Computed values

According to r²SCAN, WMnRh2 (space group P4/mmm) has a plasma frequency of 5.06 eV, a rms Fermi velocity of 4.24 ×10⁵ m/s, a resistivity times mean free path of 9.69 ×10⁻¹⁶ Ω m², a lowest plasma frequency of 4.68 eV, a highest plasma frequency of 5.75 eV and a resistivity times mean free path along best axis of 8.29 ×10⁻¹⁶ Ω m².
At the HSE06 level, Na3MnCl6 (space group P2_1/c, monoclinic) shows a theoretical band gap of 1.88 eV.